When TiSiO4 [C2] is calculated with SevenNet-0 (machine-learned potential) (remark: without LO-TO splitting), the highest phonon wavenumber at q = 0 (without LO–TO splitting) is 1180 cm-1.

Measurements on TiHfO4 (orthorhombic, Pbcn) find an optical gap of 3.42 eV (nanostructure, nanocrystalline sputtered film, allowed indirect transition, optical transmission). When cubic TiHfO$_4$ [F$\bar{4}$3m, #216] is calculated with r2SCAN meta-GGA, the computed bandgap is 4.59 eV.

Experiment gives Fe (Im-3m) a bulk modulus of 170 GPa (293 K). When Fe [Fm-3m] is calculated with SevenNet-l3i5 (machine-learned potential), the bulk modulus B is 123 GPa.

We ran GGA-PBE on a 2D slab of InScSeTe$_2$ and found that its mean nearest-neighbour (NN) spacing is 2.735 angstrom, its thickness t measured between outermost atomic centres is 6.842 angstrom, its lattice parameter a is 4.129 angstrom, its lattice constant b is 7.584 angstrom and its average distance from the Sc site to its 6 nearest neighbors is 2.858 angstrom.

We ran GGA-PBEsol on PbZrO3 [Amm2] (+3% biaxial strain in the (100) plane) and found that its longest center-to-vertex distance in the Pb coordination polyhedron is 2.623 angstrom and its lattice strain Δd/d$_0$ of the (100) planes is -2.126 %.

We ran r2SCAN+rVV10 on orthorhombic YSc$_2$In$_2$N$_5$ [Cmmm, #65] and found that its electron band mass is 0.17 m₀.

We ran SCAN on orthorhombic Co$_5$Pd [Amm2, #38] and found that its electronic DOS in a window of about ±0.4 eV centered on the Fermi energy is 0.807 states/eV per atom, its spin polarisation of the electronic states near the Fermi level is -68.96 % and its maximum local spin moment is 1.938 Bohr magnetons.

We ran SevenNet-0 (machine-learned potential) on CdSnSb2 [P3m1] (+3% uniaxial strain along [0001]) and found that its strain energy is 3.296 meV atom⁻¹ and its uniaxial stress (+ tensile, − compressive) is 1.022 GPa.

When cubic Mn$_3$ZnN [Pm$\bar{3}$m, #221] (with the lattice vectors of Ni$_3$ZnN) is calculated with r2SCAN meta-GGA, the net magnetization is 1.87 μ_B/atom.

When orthorhombic Zn$_4$Se$_3$Te [Pmm2, #25] is calculated with DFT-LDA, the enthalpy of formation is -0.60 eV/atom.

We ran GGA-PBEsol on tetragonal LuNbO$_4$ [P$\bar{4}$m2, #115] (at 5 GPa) and found that its average volume per atom is 10.6 Å³/atom.

When rhombohedral Mg$_3$ZnS$_4$ [R$\bar{3}$m, #166] is calculated with rev-vdW-DF2, the average volume per atom is 17.7 Å³/atom.

We ran PET-OMAD-S (machine-learned potential) on orthorhombic Cu$_2$TiP$_2$Cl$_2$ [Fmm2, #42] (remark: doubtful: it includes the strain energy of another functional's geometry) and found that its enthalpy of formation is -0.43 eV/atom.

When orthorhombic MnPtCo$_2$ [Cmm2, #35] (with the lattice vectors of MnFeCo$_2$) is calculated with optB88-vdW, the computed bandgap is 0.00 eV.

When monoclinic Li$_6$F$_5$Br [P2/m, #10] is calculated with rev-vdW-DF2, the electron band mass is 0.73 m₀.

When cubic Mg$_2$AuAg [Fm$\bar{3}$m, #225] (under biaxial strain of +3% in the (111) plane, other dimensions fixed) is calculated with r2SCAN+rVV10, the electronic DOS in a window of about ±0.2 eV centered on the Fermi energy is 0.256 states/eV per atom and the avg. Fermi velocity v$_F$ is 13.24 10⁵ m/s.